Task: estimate the r2SCAN result for the (100) surface of La8LuSc7SbAsSe12S8Br2 [P1].
Answer: E_surf 0.69 J/m²

Q: What does r2SCAN give for the Ni6Co6MnB (10-10) surface [R-3]?
A: The E_surf is 2.26 J/m².

Task: estimate the r²SCAN+rVV10 result for the (331) surface of Pt7Te [Fm-3m].
Answer: E_surf 1.25 J/m²

Q: What does r2SCAN give for the Ta5MgN6 (10-10) surface [P63/mmc]?
A: The E_surf is 2.52 J/m².

Task: estimate the r²SCAN+rVV10 result for the ZrInCuSe3 (010) surface [Cmcm].
Answer: E_surf 0.29 J/m²

Q: What does r²SCAN+rVV10 give for the CO2TeF6 (1-14) surface [P-1]?
A: The E_surf is 0.12 J/m².

Task: estimate the r2SCAN result for the (001) surface of Zr3Ge2As [I-4m2].
Answer: E_surf 0.59 J/m²

Task: estimate the r2SCAN result for the K2N2O5 (10-1) surface [P-1] (remark: perhaps lowered by a distortion).
Answer: E_surf 0.20 J/m²